r2SCAN predicts that an In atom (bonded to 5 O; 3.22 Å from the defect) at interstitial H (charge -1; as a hydroxyl; nearest metals In at 2.8 Å, In at 2.8 Å, In at 3.0 Å, In at 3.0 Å and In at 3.2 Å) in amorphous In-Ga oxide (In:Ga = 2:1) (remark: not checked against measurements; a learned potential made the glass; metals trap two of the electrons, and in HSE06 such forms are almost never as stable as charge +1; includes a lasting rearrangement of the glass; without the cell's charged background, about 0.2 eV higher per unit of positive charge; with the core hole its sign may differ) has an In 1s XPS binding energy shift (initial-state approximation) referenced to the mean of all In sites in the defect-free film of 0.10 eV and a ΔE$_B$(In 1s, initial state) with respect to the same site in the defect-free cell of 0.07 eV.

r2SCAN predicts that an In atom (bonded to 5 O; to 6 O without the defect; 2.37 Å from the defect) at an O vacancy (charge +2; the missing O was bonded to 4 In; nearest metals In at 2.4 Å, In at 2.4 Å, In at 2.4 Å, In at 2.5 Å and In at 3.1 Å) in amorphous In$_2$O$_3$ (a-In$_2$O$_3$) (remark: not checked against measurements; a learned potential made the glass; without the cell's charged background, about 0.2 eV higher per unit of positive charge; with the core hole its sign may differ) has an In 1s XPS binding energy shift (initial-state approximation) referenced to the mean of all In sites in the defect-free film of 0.65 eV and a ΔE$_B$(In 1s, initial state) with respect to the same site in the defect-free cell of 0.28 eV.

r2SCAN predicts that an In atom (bonded to 5 O; 3.50 Å from the defect) at an O vacancy holding one H (charge -1; as H on metal; the missing O was bonded to 4 In; nearest metals In at 1.9 Å, In at 1.9 Å, In at 2.2 Å, In at 2.7 Å and In at 3.9 Å) in amorphous In-Ga-Zn oxide (In:Ga:Zn = 4:1:1) (remark: not checked against measurements; a learned potential made the glass; it may ionize in a larger cell; metals trap two of the electrons, and in HSE06 such forms are almost never as stable as charge +1; without the cell's charged background, about 0.2 eV higher per unit of positive charge; with the core hole its sign may differ) has an In 1s XPS binding energy shift (initial-state approximation) referenced to the mean of all In sites in the defect-free film of -0.12 eV and a ΔE$_B$(In 1s, initial state) with respect to the same site in the defect-free cell of 0.04 eV.

r2SCAN gives an In atom (bonded to 5 O; 3.42 Å from the defect) at an O vacancy (charge +2; the missing O was bonded to 3 Ga; nearest metals Ga at 2.2 Å, Ga at 2.3 Å, Ga at 2.3 Å, Ga at 3.4 Å and In at 3.4 Å) in a-InGaO (In:Ga = 1:5) (remark: not checked against measurements; a learned potential made the glass; without the cell's charged background, about 0.2 eV higher per unit of positive charge; with the core hole its sign may differ) an In 1s XPS binding energy shift (initial-state approximation) referenced to the mean of all In sites in the defect-free film of 0.27 eV and a ΔE$_B$(In 1s, initial state) with respect to the same site in the defect-free cell of 0.18 eV.

r2SCAN predicts that an In atom (bonded to 5 O; to 6 O without the defect; 2.75 Å from the defect) at an O vacancy holding two H (charge +2; as one H on metal and a hydroxyl; the missing O was bonded to 2 In and 2 Zn; nearest metals In at 2.1 Å, Zn at 2.1 Å, Zn at 2.4 Å, In at 2.8 Å and Zn at 3.0 Å) in amorphous In-Zn oxide (In:Zn = 1:2) (remark: not checked against measurements; a learned potential made the glass; without the cell's charged background, about 0.2 eV higher per unit of positive charge; with the core hole its sign may differ) has an In 1s XPS binding energy shift (initial-state approximation) referenced to the mean of all In sites in the defect-free film of 0.16 eV and a ΔE$_B$(In 1s, initial state) with respect to the same site in the defect-free cell of 0.48 eV.

r2SCAN predicts that an In atom (with a share of the trapped electrons; neighbours O at 2.13, 2.24, 2.27 and 2.44 Å; nearest metal In at 2.94 Å; 1.9 Å from the defect) at an O vacancy holding one H (charge -1; as H on metal; the missing O was bonded to 2 In and 1 Ga; nearest metals In at 1.9 Å, In at 1.9 Å, Ga at 1.9 Å, In at 3.3 Å and Ga at 3.5 Å) in a-InGaO (In:Ga = 1:2) (remark: not checked against measurements; a learned potential made the glass; metals trap two of the electrons, and in HSE06 such forms are almost never as stable as charge +1; without the cell's charged background, about 0.2 eV higher per unit of positive charge; with the core hole its sign may differ) has an In 1s XPS binding energy shift (initial-state approximation) referenced to the mean of all In sites in the defect-free film of 0.26 eV and a ΔE$_B$(In 1s, initial state) with respect to the same site in the defect-free cell of 0.25 eV.

r2SCAN gives an In atom (bonded to 6 O; 3.92 Å from the defect) at an O vacancy holding two H (charge +2; as one H on metal and a hydroxyl; the missing O was bonded to 4 Zn; nearest metals Zn at 1.9 Å, Zn at 1.9 Å, Zn at 2.0 Å, Zn at 2.0 Å and Ga at 3.6 Å) in amorphous 5:1:6 indium-gallium-zinc oxide (remark: not checked against measurements; a learned potential made the glass; without the cell's charged background, about 0.2 eV higher per unit of positive charge; with the core hole its sign may differ) an In 1s XPS binding energy shift (initial-state approximation) referenced to the mean of all In sites in the defect-free film of 0.57 eV and a ΔE$_B$(In 1s, initial state) with respect to the same site in the defect-free cell of 0.14 eV.

r2SCAN gives an In atom (bonded to 6 O; 3.97 Å from the defect) at an O vacancy with one H 3.7 Å away (charge -1; as H on metal; the missing O was bonded to 1 In and 2 Ga; the metals nearest to the vacant site are In at 1.5 Å, In at 2.0 Å, In at 2.4 Å, In at 3.3 Å and Ga at 3.3 Å) in a-InGaO (In:Ga = 1:1) (remark: not checked against measurements; a learned potential made the glass; it may ionize in a larger cell; metals trap two of the electrons, and in HSE06 such forms are almost never as stable as charge +1; without the cell's charged background, about 0.2 eV higher per unit of positive charge; with the core hole its sign may differ) an In 1s XPS binding energy shift (initial-state approximation) referenced to the mean of all In sites in the defect-free film of -0.01 eV and a ΔE$_B$(In 1s, initial state) with respect to the same site in the defect-free cell of -0.03 eV.

r2SCAN predicts that an In atom (bonded to 5 O; to 6 O without the defect; 2.29 Å from the defect) at an O vacancy holding one H (charge +1; as H on metal; the missing O was bonded to 3 In and 1 Ga; nearest metals Ga at 1.9 Å, In at 2.2 Å, In at 2.3 Å, In at 2.7 Å and Zn at 3.0 Å) in amorphous 3:1:2 indium-gallium-zinc oxide (remark: not checked against measurements; a learned potential made the glass; without the cell's charged background, about 0.2 eV higher per unit of positive charge; with the core hole its sign may differ) has an In 1s XPS binding energy shift (initial-state approximation) referenced to the mean of all In sites in the defect-free film of 0.35 eV and a ΔE$_B$(In 1s, initial state) with respect to the same site in the defect-free cell of 0.26 eV.

r2SCAN predicts that an In atom (bonded to 6 O; 3.68 Å from the defect) at an O vacancy (charge 0; the missing O was bonded to 4 In; nearest metals In at 2.0 Å, In at 2.0 Å, In at 2.5 Å, In at 2.6 Å and In at 3.3 Å) in a-InZnO (In:Zn = 2:1) (remark: not checked against measurements; a learned potential made the glass; it may ionize in a larger cell; includes a lasting rearrangement of the glass; with the core hole its sign may differ) has an In 1s XPS binding energy shift (initial-state approximation) referenced to the mean of all In sites in the defect-free film of 0.19 eV and a ΔE$_B$(In 1s, initial state) with respect to the same site in the defect-free cell of 0.26 eV.

r2SCAN predicts that an In atom (bonded to 5 O; to 6 O without the defect; 2.95 Å from the defect) at interstitial H (charge -1; as a hydroxyl; nearest metals Zn at 2.5 Å, Zn at 2.6 Å, Ga at 2.7 Å, In at 2.9 Å and Zn at 3.0 Å) in amorphous 1:1:2 indium-gallium-zinc oxide (remark: not checked against measurements; a learned potential made the glass; metals trap two of the electrons, and in HSE06 such forms are almost never as stable as charge +1; includes a lasting rearrangement of the glass; without the cell's charged background, about 0.2 eV higher per unit of positive charge; with the core hole its sign may differ) has an In 1s XPS binding energy shift (initial-state approximation) referenced to the mean of all In sites in the defect-free film of 0.48 eV and a ΔE$_B$(In 1s, initial state) with respect to the same site in the defect-free cell of 0.40 eV.

r2SCAN predicts that an In atom (with a share of the trapped electrons; neighbours O at 2.11, 2.13 and 2.18 Å; nearest metal In at 2.88 Å; 3.01 Å from the defect) at interstitial H (charge -1; as a hydroxyl; nearest metals Ga at 2.6 Å, In at 2.7 Å, In at 2.8 Å, In at 3.0 Å and In at 3.4 Å) in amorphous In-Ga-Zn oxide (In:Ga:Zn = 3:2:1) (remark: not checked against measurements; a learned potential made the glass; it may ionize in a larger cell; metals trap two of the electrons, and in HSE06 such forms are almost never as stable as charge +1; without the cell's charged background, about 0.2 eV higher per unit of positive charge; with the core hole its sign may differ) has an In 1s XPS binding energy shift (initial-state approximation) referenced to the mean of all In sites in the defect-free film of 0.03 eV and a ΔE$_B$(In 1s, initial state) with respect to the same site in the defect-free cell of -0.20 eV.